Simulation summary

Calculations on MnGa2Br8 in C2/m with r2SCAN+U+rVV10 yield an average Mn Bader charge of 1.36 e, an average Ga Bader charge of 1.40 e and an average Br Bader charge of -0.52 e. With DFT (r2SCAN), we obtain for ordered Ba0.5Sr0.5F in R-3m, No. 166 an unsigned quadrupole coupling constant (QCC) of Sr of 53.3 MHz, a highest zero-field quadrupole resonance frequency of the Sr nuclei of 8.89 MHz, a principal component of the electric field gradient at the fluorine site of -0.45 ×10²¹ V/m² and a η_Q(F) of 0.00. Calculations on omega-columbium in P6/mmm, No. 191 with DFT (r2SCAN) yield a DOS at the Fermi level of 0.90 per eV per atom. Calculations on CsInNpSe3 in P2_1/m, No. 11 with r2SCAN+rVV10 yield a principal component of the electric field gradient at the cesium site of 6.69 ×10²¹ V/m², a η_Q(Cs) of 0.90, an unsigned quadrupole coupling constant (QCC) of Cs of 0.554 MHz, a highest zero-field quadrupole resonance frequency of the Cs nuclei of 0.108 MHz, a principal component of the electric field gradient at the indium site of -7.13 ×10²¹ V/m² and a η_Q(In) of 0.38. With DFT (r2SCAN), we obtain for La2PtSn3 in Cm, No. 8 a number of electrons in occupied 5d states per La atom of 2.2, a band center ε_5d − E_F of occupied La states of -2.17 eV, a number of electrons in occupied 4f states per La atom of 0.2, a band center ε_4f − E_F of occupied La states of -1.59 eV, a number of electrons in occupied 5d states per Pt atom of 9.0 and a band center ε_5d − E_F of occupied Pt states of -3.43 eV. Calculations on Cs3Ba(AsO4)2 in C2/m, No. 12 with DFT (r2SCAN) yield an E_form of -1.92 eV/atom. With r2SCAN+SOC, we obtain for KNa2CuO2 in I4mm a r2SCAN band gap with spin-orbit coupling of 1.97 eV. With DFT (r2SCAN), we obtain for MgCN2 (magnesium carbodiimide) in P6_3/mmc, No. 194 a principal component of the electric field gradient at the magnesium site of 0.59 ×10²¹ V/m², a η_Q(Mg) of 0.00, an unsigned quadrupole coupling constant (QCC) of Mg of 2.83 MHz, a highest zero-field quadrupole resonance frequency of the Mg nuclei of 0.848 MHz, a principal component of the electric field gradient at the carbon site of -4.53 ×10²¹ V/m² and a η_Q(C) of 0.00. With r2SCAN+U, we obtain for Cu2Fe3PdO8 in R-3m, No. 166 an E_form of -1.17 eV/atom. Calculations on BaCuCo2Cl8 in P-1 with r2SCAN+U+rVV10 yield a ⟨V_Bader⟩(Ba) of 27.9 Å^3, a ⟨V_Bader⟩(Cu) of 10.4 Å^3, a ⟨V_Bader⟩(Co) of 12.5 Å^3 and a ⟨V_Bader⟩(Cl) of 27.2 Å^3. Calculations on CsCaIBr2 in I4/mcm, No. 140 with r2SCAN+rVV10 yield an electron effective mass in the ab plane of 1.2 m_0 and an electron mass parallel to the c-axis of 0.74 m_0. Calculations on Ba2Ca3Zn2 in Cmmm with DFT (r2SCAN) yield a mean atomic volume of 37.2 Å3/atom. Calculations on Nb2PdS5 in C2/m, No. 12 with DFT (r2SCAN) yield a solar-weighted absorptance of an optically thick sample of 64 %, a visible light transmittance of a 10 nm film of 46 %, a hyperbolic window width of 0.00 eV and a mean imaginary part of the interband dielectric function from 800 to 2500 nm of 13. Calculations on K2Cu3RhF12 in P-1, No. 2 with r2SCAN+U yield an E_form of -2.16 eV/atom. With DFT (r2SCAN), we obtain for ScAu5Zn4 in P4/mmm, No. 123 a G-modulus of 31.1 GPa, a Young's modulus E of 86.4 GPa, a Poisson ratio (ν) of 0.39, a density ρ of 13.1 g/cm³, a bulk modulus of 129 GPa and a universal anisotropy factor A_U of 2.4. With DFT (r2SCAN), we obtain for Y3AuN in Pm-3m a principal component of the electric field gradient at the yttrium site of -15.8 ×10²¹ V/m², a η_Q(Y) of 0.00, a principal component of the electric field gradient at the gold site of 0.00 ×10²¹ V/m² and a principal component of the electric field gradient at the nitrogen site of 0.00 ×10²¹ V/m². Calculations on La5RhSb2 in Pnma, No. 62 with r2SCAN+rVV10 yield a net magnetization of 0.03 μB/atom. With DFT (r2SCAN), we obtain for BaPd2Zn in Pmmn a real part of the dielectric function at 633 nm of -3.8 and an imaginary part of the relative permittivity at 633 nm of 11. With r2SCAN+U, we obtain for Ba2CoIr3O12 in C2/m, No. 12 a Fermi-level DOS projected onto Ba 5d orbitals (per eV per Ba atom) of 0.078, a Fermi-level DOS projected onto Co 3d orbitals (per eV per Co atom) of 0.22, a Fermi-level DOS projected onto Ir 5d orbitals (per eV per Ir atom) of 1.21 and a Fermi-level DOS projected onto O 2p orbitals (per eV per O atom) of 0.31. Calculations on Pd4CuAg3 in I4/mmm, No. 139 with DFT (r2SCAN) yield a number of electrons in occupied 4d states per Pd atom of 9.5, a band center ε_4d − E_F of occupied Pd states of -2.12 eV, a number of electrons in occupied 3d states per Cu atom of 9.8, a band center ε_3d − E_F of occupied Cu states of -2.01 eV, a number of electrons in occupied 4d states per Ag atom of 9.8 and a band center ε_4d − E_F of occupied Ag states of -4.40 eV. Calculations on Cs2CuPuBr6 in C2/m, No. 12 with r2SCAN+rVV10 yield a valence-band effective DOS at room temperature of 8.4e+20 cm^-3, an energy separation to the next valence band of the same spin of 0.21 eV and an energy offset to the valence-band maximum of the other spin channel of 0.33 eV. With DFT (r2SCAN), we obtain for Sc2NiPdC in P4/mmm, No. 123 an E_form of -0.62 eV/atom. Calculations on CaBe2Ge2-type GdIr2Si2 with DFT (r2SCAN) yield a number of electrons in occupied 3p states per Si atom of 2.7 and a band center ε_3p − E_F of occupied Si states of -4.26 eV. Calculations on VPd6Sb in P4/mmm, No. 123 with DFT (r2SCAN) yield a maximum ρλ over the transport axes of 18.5 ×10⁻¹⁶ Ω m². Calculations on TiTeS in P3m1 with r2SCAN+rVV10 yield a G-modulus of 21.6 GPa, a Young's modulus E of 53.3 GPa, a Poisson ratio (ν) of 0.23, a density ρ of 4.90 g/cm³, a bulk modulus of 28.8 GPa and a universal anisotropy factor A_U of 2.5. Calculations on PtAuZn2 in Cmmm, No. 65 with DFT (r2SCAN) yield a mean atomic volume of 14.8 Å3/atom. Calculations on NpBr3 (neptunium(III) bromide) in Cmcm, No. 63 with r2SCAN+rVV10 shifted to the HSE06 gap yield a zero-frequency electronic refractive index of 2.07, an optical dielectric constant of 4.30, a n at 589 nm of 2.15, a static electronic birefringence of 0.146, an optical anisotropy Δn (589 nm) of 0.191 and an Abbe's number of 18. Calculations on orthorhombic silver tantalate in Cmcm, No. 63 with DFT (r2SCAN) yield an average Ag Bader charge of 0.72 e, an average Ta Bader charge of 3.06 e and an average O Bader charge of -1.26 e. Calculations on Pa8TiS17 in C2/m with DFT (r2SCAN) yield an unsigned on-site spin magnetic moment (Ti, w/ SOC) of 0.83 Bohr magnetons and a net μ_spin (SOC) of 9.19 μB per formula unit. With DFT (r2SCAN), we obtain for Au12In3Sn in Pmm2, No. 25 a principal component of the electric field gradient at the tin site of -5.22 ×10²¹ V/m² and a η_Q(Sn) of 0.12. With DFT (r2SCAN), we obtain for LaRu2SiP in I4mm, No. 107 a plasma energy ħω_p of 4.01 eV, a root-mean-square Fermi velocity of 4.70 ×10⁵ m/s, a ρ_0λ product of 16.5 ×10⁻¹⁶ Ω m², a lowest Drude plasma frequency of 3.26 eV, a maximum plasma frequency of 5.20 eV and a product of resistivity and electron mean free path along the most favourable axis of 10.5 ×10⁻¹⁶ Ω m². Calculations on RbAgCrO4 in P31c, No. 159 with DFT (r2SCAN) yield a principal component of the electric field gradient at the rubidium site of -5.17 ×10²¹ V/m², a η_Q(Rb) of 0.00, an unsigned quadrupole coupling constant (QCC) of Rb of 16.7 MHz, a highest zero-field quadrupole resonance frequency of the Rb nuclei of 8.35 MHz, a principal component of the electric field gradient at the silver site of 7.32 ×10²¹ V/m² and a η_Q(Ag) of 0.00.